Calculated properties

| formula | symmetry | case | functional | remark | result |
|---|---|---|---|---|---|
| W3Hf3C4Si2 | P3m1, No. 156 | - | AM05 | doubtful: it includes the strain energy of another functional's geometry | heat of formation -0.43 eV per atom |
| CuAg9 (101) surface | P4/mmm, No. 123 | t_film = 8.5 Å | PBEsol+D3(BJ) | doubtful: it includes the strain energy of another functional's geometry | γ_surf 1.96 J m⁻² |